AlWFe2 (Fm-3m, cubic) was studied in DFT (r2SCAN), where its states at the Fermi level per eV per atom of its element (Fe 3d) equals 0.41, its states at the Fermi level per eV per atom of its element (W 5d) equals 0.36 and its states at the Fermi level per eV per atom of its element (Al 3p) equals 0.13.
CoZr3As2 (Pnma, orthorhombic) was studied in DFT (r2SCAN), where its states at the Fermi level per eV per atom of its element (Zr 4d) equals 0.67, its states at the Fermi level per eV per atom of its element (Co 3d) equals 0.78, its states at the Fermi level per eV per atom of its element (As 4s) equals 0.007 and its states at the Fermi level per eV per atom of its element (As 4p) equals 0.076.
Within DFT (r2SCAN), Sn2Ca7GeN2 (Cmmm, orthorhombic) is found to have a states at the Fermi level per eV per atom of its element (Ca 3d) of 0.043, a states at the Fermi level per eV per atom of its element (Sn 5s) of 0.040, a states at the Fermi level per eV per atom of its element (Sn 5p) of 0.19, a states at the Fermi level per eV per atom of its element (Ge 4s) of 0.005, a states at the Fermi level per eV per atom of its element (Ge 4p) of 0.032 and a states at the Fermi level per eV per atom of its element (N 2p) of 0.020.
AuY6Te3Se2 (C2/m, monoclinic) was studied in r2SCAN+rVV10, where its states at the Fermi level per eV per atom of its element (Y 4d) equals 0.47, its states at the Fermi level per eV per atom of its element (Au 5d) equals 0.076, its states at the Fermi level per eV per atom of its element (Te 5s) equals 0.005, its states at the Fermi level per eV per atom of its element (Te 5p) equals 0.072 and its states at the Fermi level per eV per atom of its element (Se 4p) equals 0.045.
Within r2SCAN+rVV10, YLaAsTe (R3m, rhombohedral) is found to have a states at the Fermi level per eV per atom of its element (La 5d) of 0.71, a states at the Fermi level per eV per atom of its element (La 4f) of 0.11, a states at the Fermi level per eV per atom of its element (Y 4d) of 0.59, a states at the Fermi level per eV per atom of its element (As 4s) of 0.003, a states at the Fermi level per eV per atom of its element (As 4p) of 0.066 and a states at the Fermi level per eV per atom of its element (Te 5s) of 0.003.
B2 AlGd was studied in DFT (r2SCAN), where its states at the Fermi level per eV per atom of its element (Gd 5d) equals 0.18, its states at the Fermi level per eV per atom of its element (Gd 4f) equals 0.027 and its states at the Fermi level per eV per atom of its element (Al 3p) equals 0.11.
In5Zn3Sr2 (Ibam, orthorhombic) was studied in DFT (r2SCAN), where its states at the Fermi level per eV per atom of its element (Sr 4d) equals 0.34, its states at the Fermi level per eV per atom of its element (Zn 3d) equals 0.009, its states at the Fermi level per eV per atom of its element (In 5s) equals 0.044 and its states at the Fermi level per eV per atom of its element (In 5p) equals 0.37.
Within DFT (r2SCAN), ordered HfGa0.5Al2.5 (Pbam, orthorhombic) is found to have a states at the Fermi level per eV per atom of its element (Hf 5d) of 0.70, a states at the Fermi level per eV per atom of its element (Ga 4s) of 0.084, a states at the Fermi level per eV per atom of its element (Ga 4p) of 0.19 and a states at the Fermi level per eV per atom of its element (Al 3p) of 0.19.
Mg3Pd2Ga4 (C2/m) was studied in DFT (r2SCAN), where its states at the Fermi level per eV per atom of its element (Pd 4d) equals 0.16, its states at the Fermi level per eV per atom of its element (Ga 4s) equals 0.072 and its states at the Fermi level per eV per atom of its element (Ga 4p) equals 0.44.
BaAu2GaSi (P4/nmm) was studied in DFT (r2SCAN), where its states at the Fermi level per eV per atom of its element (Ba 5d) equals 0.55, its states at the Fermi level per eV per atom of its element (Au 5d) equals 0.13, its states at the Fermi level per eV per atom of its element (Ga 4s) equals 0.058, its states at the Fermi level per eV per atom of its element (Ga 4p) equals 0.57 and its states at the Fermi level per eV per atom of its element (Si 3p) equals 0.61.
Within DFT (r2SCAN), IrBaN (P42/mmc, tetragonal) is found to have a states at the Fermi level per eV per atom of its element (Ba 5d) of 0.26, a states at the Fermi level per eV per atom of its element (Ir 5d) of 0.45 and a states at the Fermi level per eV per atom of its element (N 2p) of 0.22.
Within DFT (r2SCAN), Pd8Ba2As (Amm2, orthorhombic) is found to have a states at the Fermi level per eV per atom of its element (Ba 5d) of 0.16, a states at the Fermi level per eV per atom of its element (Pd 4d) of 0.44, a states at the Fermi level per eV per atom of its element (As 4s) of 0.022 and a states at the Fermi level per eV per atom of its element (As 4p) of 0.40.
Sm2Mn2Fe15 (R-3m) was studied in DFT (r2SCAN), where its states at the Fermi level per eV per atom of its element (Sm 5d) equals 0.51, its states at the Fermi level per eV per atom of its element (Mn 3d) equals 0.73 and its states at the Fermi level per eV per atom of its element (Fe 3d) equals 0.68.
Within DFT (r2SCAN), In3Zr (I4/mmm, tetragonal) is found to have a states at the Fermi level per eV per atom of its element (Zr 4d) of 0.80, a states at the Fermi level per eV per atom of its element (In 5s) of 0.018 and a states at the Fermi level per eV per atom of its element (In 5p) of 0.13.
TaPtBaO6 (P312, trigonal) was studied in DFT (r2SCAN), where its states at the Fermi level per eV per atom of its element (Ba 5d) equals 0.019, its states at the Fermi level per eV per atom of its element (Pt 5d) equals 0.49, its states at the Fermi level per eV per atom of its element (Ta 5d) equals 0.027 and its states at the Fermi level per eV per atom of its element (O 2p) equals 0.13.
Within DFT (r2SCAN), Nb5Te4 (I4/m, tetragonal) is found to have a states at the Fermi level per eV per atom of its element (Nb 4d) of 0.86, a states at the Fermi level per eV per atom of its element (Te 5s) of 0.015 and a states at the Fermi level per eV per atom of its element (Te 5p) of 0.12.
Within DFT (r2SCAN), Bi2CoZr4 (I4/mcm, tetragonal) is found to have a states at the Fermi level per eV per atom of its element (Zr 4d) of 0.63, a states at the Fermi level per eV per atom of its element (Co 3d) of 0.41, a states at the Fermi level per eV per atom of its element (Bi 6s) of 0.004 and a states at the Fermi level per eV per atom of its element (Bi 6p) of 0.053.
Within DFT (r2SCAN), Ni6Er3Si2 (Im-3m, cubic) is found to have a states at the Fermi level per eV per atom of its element (Er 5d) of 0.18, a states at the Fermi level per eV per atom of its element (Ni 3d) of 0.25 and a states at the Fermi level per eV per atom of its element (Si 3p) of 0.26.
Within DFT (r2SCAN), Al11PdSr (C2/m, monoclinic) is found to have a states at the Fermi level per eV per atom of its element (Sr 4d) of 0.30, a states at the Fermi level per eV per atom of its element (Pd 4d) of 0.18 and a states at the Fermi level per eV per atom of its element (Al 3p) of 0.23.
Within DFT (r2SCAN), PdFe3P8 (P2/m, monoclinic) is found to have a states at the Fermi level per eV per atom of its element (Fe 3d) of 0.20, a states at the Fermi level per eV per atom of its element (Pd 4d) of 0.075 and a states at the Fermi level per eV per atom of its element (P 3p) of 0.079.
Within DFT (r2SCAN), ZnAgSb (Aem2, orthorhombic) is found to have a states at the Fermi level per eV per atom of its element (Ag 4d) of 0.011, a states at the Fermi level per eV per atom of its element (Zn 3d) of 0.001, a states at the Fermi level per eV per atom of its element (Sb 5s) of 0.008 and a states at the Fermi level per eV per atom of its element (Sb 5p) of 0.077.
Within DFT (r2SCAN), Fe4La11Ge6 (C2/m, monoclinic) is found to have a states at the Fermi level per eV per atom of its element (La 5d) of 0.44, a states at the Fermi level per eV per atom of its element (La 4f) of 0.048, a states at the Fermi level per eV per atom of its element (Fe 3d) of 0.46, a states at the Fermi level per eV per atom of its element (Ge 4s) of 0.006 and a states at the Fermi level per eV per atom of its element (Ge 4p) of 0.15.
PtNi4W (F-43m, cubic) was studied in DFT (r2SCAN), where its states at the Fermi level per eV per atom of its element (W 5d) equals 0.72, its states at the Fermi level per eV per atom of its element (Ni 3d) equals 0.73 and its states at the Fermi level per eV per atom of its element (Pt 5d) equals 0.24.
Rh3Mg3Sc (Cmmm, orthorhombic) was studied in DFT (r2SCAN), where its states at the Fermi level per eV per atom of its element (Sc 3d) equals 0.32 and its states at the Fermi level per eV per atom of its element (Rh 4d) equals 0.28.